First-principles data

Calculations on LuRhF7 in P21 with r²SCAN shifted to the HSE06 gap yield a refractive index at long wavelengths of 1.76, an electronic permittivity of 3.08, a refractive index at 589 nm of 2.00, a birefringence at long wavelengths of 0.116, a birefringence at 589 nm of 0.245 and an onset of direct absorption at 1 per μm of 2.32 eV.
With r²SCAN shifted to the HSE06 gap+SOC, we obtain for CsNa2BiBr6 in R3, no. 146 a refractive index at long wavelengths of 1.95, an electronic permittivity of 3.79, a refractive index at 589 nm of 2.06, a birefringence at long wavelengths of 0.001, a birefringence at 589 nm of 0.001 and a Abbe number of 9.6.
With r²SCAN+rVV10 shifted to the HSE06 gap, we obtain for C2H9AsN4O4S in P-1 a refractive index at long wavelengths of 1.70, an electronic permittivity of 2.90, a refractive index at 589 nm of 1.74, a birefringence at long wavelengths of 0.253, a birefringence at 589 nm of 0.283 and a Abbe number of 29.
With r²SCAN+U shifted to the HSE06 gap, we obtain for CrVW2O8 in Cmmm, no. 65 a refractive index at long wavelengths of 2.50, an electronic permittivity of 6.27, a refractive index at 589 nm of 2.90, a birefringence at long wavelengths of 0.317, a birefringence at 589 nm of 0.761 and an onset of direct absorption at 1 per μm of 1.96 eV.
Calculations on Ca(VO)2(PO4)2 in Fdd2, no. 43 with r²SCAN+U shifted to the HSE06 gap yield a refractive index at long wavelengths of 1.90, an electronic permittivity of 3.61, a refractive index at 589 nm of 1.94, a birefringence at long wavelengths of 0.172, a birefringence at 589 nm of 0.192 and a Abbe number of 29.
With r²SCAN+rVV10 shifted to the HSE06 gap, we obtain for RhSbS4 in C2/m, no. 12 a refractive index at long wavelengths of 3.21, an electronic permittivity of 10.3, a refractive index at 589 nm of 4.19, a birefringence at long wavelengths of 0.471, a birefringence at 589 nm of 0.687 and an onset of direct absorption at 1 per μm of 2.04 eV.
With r²SCAN shifted to the HSE06 gap, we obtain for CaBeTeO5 in C2/c, no. 15 a refractive index at long wavelengths of 1.82, an electronic permittivity of 3.30, a refractive index at 589 nm of 1.84, a birefringence at long wavelengths of 0.052, a birefringence at 589 nm of 0.057 and a Abbe number of 47.
With r²SCAN+rVV10 shifted to the HSE06 gap, we obtain for SrCaMgAsP in Cmc2_1, no. 36 a refractive index at long wavelengths of 2.72, an electronic permittivity of 7.37, a refractive index at 589 nm of 3.13, a birefringence at long wavelengths of 0.020, a birefringence at 589 nm of 0.019 and an onset of direct absorption at 1 per μm of 2.15 eV.
With r²SCAN shifted to the HSE06 gap, we obtain for ordered Cs1.5K0.5ZnSn in Pm, no. 6 a refractive index at long wavelengths of 3.06, an electronic permittivity of 9.37, a refractive index at 589 nm of 3.75, a birefringence at long wavelengths of 0.663, a birefringence at 589 nm of 1.237 and an onset of direct absorption at 1 per μm of 0.92 eV.
Calculations on SrCaMgCl6 in P-31c with r²SCAN+rVV10 shifted to the HSE06 gap yield a refractive index at long wavelengths of 1.67, an electronic permittivity of 2.80, a refractive index at 589 nm of 1.69, a birefringence at long wavelengths of 0.015, a birefringence at 589 nm of 0.016 and a Abbe number of 48.
With r²SCAN+rVV10 shifted to the HSE06 gap, we obtain for K2LiVSe4 in Fddd, no. 70 a refractive index at long wavelengths of 2.34, an electronic permittivity of 5.48, a refractive index at 589 nm of 2.87, a birefringence at long wavelengths of 0.095, a birefringence at 589 nm of 0.663 and an onset of direct absorption at 1 per μm of 2.12 eV.
Calculations on Sr3US7 in Imm2, no. 44 with r²SCAN+rVV10 shifted to the HSE06 gap yield a refractive index at long wavelengths of 2.23, an electronic permittivity of 4.99, a refractive index at 589 nm of 2.34, a birefringence at long wavelengths of 0.103, a birefringence at 589 nm of 0.138 and an onset of direct absorption at 1 per μm of 2.57 eV.
With r²SCAN+U shifted to the HSE06 gap, we obtain for AgNiScF6 in P-31c, no. 163 a refractive index at long wavelengths of 1.53, an electronic permittivity of 2.35, a refractive index at 589 nm of 1.54, a birefringence at long wavelengths of 0.025, a birefringence at 589 nm of 0.026 and a Abbe number of 61.
Calculations on Cs3RuF6 in C2/m, no. 12 with r²SCAN shifted to the HSE06 gap yield a refractive index at long wavelengths of 1.55, an electronic permittivity of 2.39, a refractive index at 589 nm of 1.56, a birefringence at long wavelengths of 0.006, a birefringence at 589 nm of 0.007 and a Abbe number of 48.
Calculations on Bi3HfNbO9 in P2_1, no. 4 with r²SCAN shifted to the HSE06 gap yield a refractive index at long wavelengths of 2.29, an electronic permittivity of 5.23, a refractive index at 589 nm of 2.36, a birefringence at long wavelengths of 0.043, a birefringence at 589 nm of 0.050 and a Abbe number of 24.
With r²SCAN shifted to the HSE06 gap, we obtain for Ba2Cu3O5 in Cmmm, no. 65 a refractive index at long wavelengths of 2.39, an electronic permittivity of 5.70, a refractive index at 589 nm of 2.65, a birefringence at long wavelengths of 0.891, a birefringence at 589 nm of 1.279 and an onset of direct absorption at 1 per μm of 2.97 eV.
With r²SCAN shifted to the HSE06 gap, we obtain for silicon dioxide in P1, no. 1 a refractive index at long wavelengths of 1.46, an electronic permittivity of 2.12, a refractive index at 589 nm of 1.46, a birefringence at long wavelengths of 0.001, a birefringence at 589 nm of 0.001 and a Abbe number of 90. As measured, SiO2 (amorphous) has an electronic permittivity of 2.25. As measured, SiO2 (amorphous, fused silica glass) has a refractive index of 1.458 (at 589 nm). As measured, SiO2 (quartz (amethyst), P3121) has a size of the birefringence of 0.009 (single crystal).
Calculations on KLiAgPS4 in I-4, no. 82 with r²SCAN shifted to the HSE06 gap yield a refractive index at long wavelengths of 2.15, an electronic permittivity of 4.61, a refractive index at 589 nm of 2.23, a birefringence at long wavelengths of 0.072, a birefringence at 589 nm of 0.079 and a Abbe number of 19.
With r²SCAN+rVV10 shifted to the HSE06 gap, we obtain for RbCeCl5 in C2/c, no. 15 a refractive index at long wavelengths of 1.84, an electronic permittivity of 3.38, a refractive index at 589 nm of 1.93, a birefringence at long wavelengths of 0.135, a birefringence at 589 nm of 0.172 and a Abbe number of 9.8.
Calculations on In2Mo2O7(SeO3)2·H2O in C2/c, no. 15 with r²SCAN shifted to the HSE06 gap yield a refractive index at long wavelengths of 1.97, an electronic permittivity of 3.86, a refractive index at 589 nm of 2.02, a birefringence at long wavelengths of 0.120, a birefringence at 589 nm of 0.124 and a Abbe number of 26.
Calculations on La4N2S3 in C2/m, no. 12 with r²SCAN+rVV10 shifted to the HSE06 gap yield a refractive index at long wavelengths of 2.42, an electronic permittivity of 5.85, a refractive index at 589 nm of 2.58, a birefringence at long wavelengths of 0.019, a birefringence at 589 nm of 0.021 and an onset of direct absorption at 1 per μm of 2.87 eV.
With r²SCAN shifted to the HSE06 gap+SOC, we obtain for TlMgAsO4·6H2O in Pmn21 a refractive index at long wavelengths of 1.63, an electronic permittivity of 2.65, a refractive index at 589 nm of 1.65, a birefringence at long wavelengths of 0.008, a birefringence at 589 nm of 0.009 and a Abbe number of 43.
Calculations on Pb4AtBr7 in P3m1 with r²SCAN+rVV10 shifted to the HSE06 gap yield a refractive index at long wavelengths of 2.27, an electronic permittivity of 5.16, a refractive index at 589 nm of 2.41, a birefringence at long wavelengths of 0.080, a birefringence at 589 nm of 0.096 and a Abbe number of 12.
Calculations on AgRuF6 in F-43m with r²SCAN shifted to the HSE06 gap yield a refractive index at long wavelengths of 1.74, an electronic permittivity of 3.02, a refractive index at 589 nm of 1.80, a Abbe number of 13, an onset of direct absorption at 1 per μm of 3.17 eV and a calculated onset above band gap of 0.12 eV.
Calculations on CrGeMoO6 in P4_2nm, no. 102 with r²SCAN+U shifted to the HSE06 gap yield a refractive index at long wavelengths of 2.39, an electronic permittivity of 5.72, a refractive index at 589 nm of 2.58, a birefringence at long wavelengths of 0.102, a birefringence at 589 nm of 0.052 and an onset of direct absorption at 1 per μm of 2.38 eV.
Calculations on C22H28Ag2N4O10S2 in P-1, no. 2 with r²SCAN+rVV10 shifted to the HSE06 gap yield a refractive index at long wavelengths of 1.76, an electronic permittivity of 3.09, a refractive index at 589 nm of 1.81, a birefringence at long wavelengths of 0.359, a birefringence at 589 nm of 0.419 and a Abbe number of 20.
Calculations on C14H8N2O2 in P21/c with r²SCAN+rVV10 shifted to the HSE06 gap yield a refractive index at long wavelengths of 1.95, an electronic permittivity of 3.82, a refractive index at 589 nm of 2.09, a birefringence at long wavelengths of 0.326, a birefringence at 589 nm of 0.463 and a Abbe number of 7.6.
With r²SCAN+rVV10 shifted to the HSE06 gap, we obtain for RbKSiTe2S in C2/m, no. 12 a refractive index at long wavelengths of 2.10, an electronic permittivity of 4.43, a refractive index at 589 nm of 2.22, a birefringence at long wavelengths of 0.260, a birefringence at 589 nm of 0.347 and an onset of direct absorption at 1 per μm of 3.05 eV.
With r²SCAN+U shifted to the HSE06 gap, we obtain for Cs2RbVF6 in R-3m a refractive index at long wavelengths of 1.50, an electronic permittivity of 2.25, a refractive index at 589 nm of 1.51, a Abbe number of 82, an onset of direct absorption at 1 per μm of 7.38 eV and a calculated onset above band gap of 3.70 eV.
Calculations on MgAl2VO6 in P1, no. 1 with r²SCAN+U shifted to the HSE06 gap yield a refractive index at long wavelengths of 1.94, an electronic permittivity of 3.76, a refractive index at 589 nm of 1.99, a birefringence at long wavelengths of 0.110, a birefringence at 589 nm of 0.124 and a Abbe number of 24.
Calculations on SrLaTi2O6 in Pc, no. 7 with r²SCAN+U shifted to the HSE06 gap yield a refractive index at long wavelengths of 2.72, an electronic permittivity of 7.41, a refractive index at 589 nm of 1.17, a birefringence at long wavelengths of 0.291, a birefringence at 589 nm of 0.922 and an onset of direct absorption at 1 per μm of 1.25 eV.
Calculations on Rb6MgBr8 in Fm-3m, no. 225 with r²SCAN+rVV10 shifted to the HSE06 gap yield a refractive index at long wavelengths of 1.59, an electronic permittivity of 2.54, a refractive index at 589 nm of 1.62, a Abbe number of 38, an onset of direct absorption at 1 per μm of 5.25 eV and a calculated onset above band gap of 0.08 eV.